DFT results

compound	symmetry	case	theory	remark	result
ordered Si0.5Sn0.5	P63mc, no. 186	-	PBEsol	-	elastic Debye temperature θD 320.1 K
KIrO2	P-3m1	-	PBEsol	-	elastic Debye temperature θD 349.2 K
ScAu3O6	P-1	-	AM05	-	formation energy per atom -0.89 eV atom⁻¹
CsZnH3	Pm-3m, no. 221	-	r²SCAN	-	calculated band-gap energy 0.00 eV
RbCo3O6	C2/m, no. 12	under biaxial strain of +2% in the (010) plane	PBEsol	-	longest O bond length in the first coordination shell 1.885 Å; strain perpendicular to the (010) plane -0.825 %
CaAg2CuF8	I-4, no. 82	with the lattice vectors of BaAg2CuF8	LDA	-	calculated band-gap energy 0.00 eV
Cs3BiAs6Se12	P-3, no. 147	-	r²SCAN	-	V/N 33.9 Å^3/atom
Cs2CuCl3Br	I4mm, no. 107	-	PBEsol	-	V/N 30.0 Å^3/atom
Bi2SO5	Cm, no. 8	P = 5 GPa	HSE06	-	calculated min. direct gap 4.270 eV
TlAlF6	R-3	-	RS-DDH	-	calculated band-gap energy 7.43 eV
ordered BeHgSe1.5Te0.5	Cm, no. 8	-	HSE06	-	calculated min. direct gap 0.195 eV
La4SbP2Se	P2/m	-	MACE-MPA-0 (machine-learned potential)	without LO-TO splitting	highest Γ-point phonon frequency 232 1/cm
Rb2GeBr4	I4/mmm, no. 139	-	HSE06	-	CBM effective mass 0.21 mₑ
MgHfBi	P4/nmm, no. 129	-	r²SCAN	-	V/N 23.8 Å^3/atom
MgZn5O6	C222, no. 21	under biaxial strain of -1.6% in the (010) plane	vdW-DF-cx	-	CBM effective mass 0.20 mₑ
SnGeO4	Cmmm	+1.2% biaxial strain in the (100) plane	vdW-DF-C09	-	CBM effective mass 0.16 mₑ
C2N2Te	Cmce	-	HLE16	-	CBM effective mass 0.94 mₑ
MgPb3TeS2Se	P1	-	PBEsol	-	V/N 26.4 Å^3/atom
Zn2CdSe3	Cmc21	-	PBEsol	-	hole conductivity effective mass (directional harmonic mean) 0.225 mₑ
Bi2WO6	C2/m, no. 12	uniaxial [010] strain of -4.5%	r²SCAN	-	longest W bond length in the first coordination shell 2.311 Å; mean transverse normal strain 2.000 %
Sr2ZrIrO6	C2/m, no. 12	-	LDA	-	electronic DOS in a window of about ±0.2 eV centered on the Fermi energy 0.542 states/eV per atom; maximum atom-resolved spin moment 0.000 Bohr magnetons
Fe5Mn6Ge	Immm	-	PET-OMat-S (machine-learned potential)	without LO-TO splitting	highest Γ-point phonon frequency 274 1/cm
TiFeSi2	Fm-3m, no. 225	with the lattice vectors of MnFeSi2	PBEsol	doubtful	E_VRH 73.72 GPa; shear sound speed (polycrystalline) 1.984 km/s; elastic Debye temperature θD 309.1 K
CrFe2Pd	Fm-3m	-	PBEsol	not the ground state; doubtful	volumetric mass density 9.206 g/cm^3; average nearest-neighbor distance ⟨dNN⟩ 2.510 Å; unit cell dimension a 5.798 Å; average distance from the Fe site to its 8 nearest neighbors 2.510 Å